DFT results

[r²SCAN+rVV10] rhombohedral Ca3BN2I3 (R32): elastic constant C11 = 50.2 GPa, elastic constant C12 = 15.4 GPa, elastic constant C13 = 15.3 GPa, elastic constant C33 = 42.1 GPa, elastic constant C44 = 12.8 GPa, elastic constant C14 = -4.1 GPa
[r2SCAN] SrMnFeC2 (I-4m2): R(450 nm) = 34 %, R(550 nm) = 43 %, R(633 nm) = 44 %, R(650 nm) = 44 %
[r²SCAN+rVV10] monoclinic KTlBeI4 (P21/m): formation energy = -0.98 eV atom⁻¹
[r2SCAN] cubic Co2TiGa (Fm-3m): shear modulus = 110 GPa, E-modulus = 274 GPa, Poisson's ratio σ = 0.24, density ρ = 7.94 g/cm^3, bulk modulus = 176 GPa, A^U = 0.32
[r²SCAN+U] tetragonal AlVMoO6 (P42nm): in-plane (ab) electron effective mass = 3.5 mₑ, c-axis electron effective mass = 5.9 mₑ
[HSE06] tetragonal InPuOS2 (P4/nmm): computed energy band gap = 0.00 eV
[r2SCAN] hexagonal CuZnAs (P63mc): shear modulus = 31.5 GPa, E-modulus = 83.8 GPa, Poisson's ratio σ = 0.33, density ρ = 6.36 g/cm^3, bulk modulus = 77.4 GPa, A^U = 0.96
[r2SCAN] orthorhombic Ca4PdN2 (Cmcm): elastic constant C11 = 126 GPa, elastic constant C12 = 37.0 GPa, elastic constant C13 = 37.4 GPa, elastic constant C22 = 108 GPa, elastic constant C23 = 51.9 GPa, elastic constant C33 = 108 GPa
[r2SCAN] tetragonal VMn2Zn (P4/mmm): number of 3d electrons per vanadium atom in filled states = 4.0, normalized first moment of the occupied V 3d projected density of states about E_F = -1.75 eV, number of 3d electrons per manganese atom in filled states = 5.7, normalized first moment of the occupied Mn 3d projected density of states about E_F = -2.89 eV, number of 3d electrons per zinc atom in filled states = 9.9, normalized first moment of the occupied Zn 3d projected density of states about E_F = -7.48 eV
[r²SCAN+U+rVV10] rhombohedral MnIn5Br8 (R3m): number of 3d electrons per manganese atom in filled states = 5.2, centre of gravity of the occupied Mn 3d states with respect to the top of the valence band = -3.95 eV, number of 5s electrons per indium atom in filled states = 1.8, centre of gravity of the occupied In 5s states with respect to the top of the valence band = -2.86 eV, number of 5p electrons per indium atom in filled states = 0.9, number of 4p electrons per bromine atom in filled states = 5.4
[r²SCAN+rVV10] GaS (R3m): m_e* (DOS) = 1.4 mₑ, effective density of states in the conduction band at 300 K = 4.2e+19 cm^-3, energy distance from the lowest conduction band to the next = 0.59 eV, hole effective mass = 0.53 mₑ, hole DOS effective mass = 1.1 mₑ, effective density of states for holes at T = 300 K = 3e+19 cm^-3
[r²SCAN+rVV10] monoclinic K2Dy2USe6 (C2/m): average volume per atom = 31.0 Å3/atom